compound	space group	functional	result
LuNi7O12	Im-3	PBEsol+DMFT at 600 K, paramagnetic	largest instantaneous local moment along one axis by DMFT 1.43 μB; paramagnet's largest lasting local moment along one axis by DMFT 1.11 μB; gap of the paramagnet by DMFT 0.0 eV
AlMo(BO3)2	R32	r²SCAN+DMFT at 600 K, paramagnetic	largest instantaneous local moment along one axis by DMFT 3.00 μB; paramagnet's largest lasting local moment along one axis by DMFT 2.90 μB; gap of the paramagnet by DMFT 2.9 eV
Mn2Mg3O5	#166	PBEsol+DMFT at 600 K, paramagnetic	largest instantaneous local moment along one axis by DMFT 4.86 μB; paramagnet's largest lasting local moment along one axis by DMFT 4.84 μB; gap of the paramagnet by DMFT 4.2 eV
Nb2TiO6	#150	r²SCAN+DMFT at 600 K, paramagnetic	largest instantaneous local moment along one axis by DMFT 1.44 μB; paramagnet's largest lasting local moment along one axis by DMFT 0.70 μB; paramagnet's gap by DMFT 0.0 eV
HfV4O6	C2/m	PBEsol+DMFT at 600 K, paramagnetic	largest instantaneous local moment along one axis by DMFT 2.96 μB; paramagnet's largest lasting local moment along one axis by DMFT 2.87 μB; gap of the paramagnet by DMFT 2.1 eV
BaRuF5	P21/c	PBEsol+DMFT at 600 K, paramagnetic	largest instantaneous local moment along one axis by DMFT 1.25 μB; paramagnet's largest lasting local moment along one axis by DMFT 0.96 μB; gap of the paramagnet by DMFT 1.4 eV
CoB2O4	P1	PBEsol+DMFT at 600 K, paramagnetic	largest instantaneous local moment along one axis by DMFT 2.93 μB; paramagnet's largest lasting local moment along one axis by DMFT 2.91 μB; gap of the paramagnet by DMFT 5.0 eV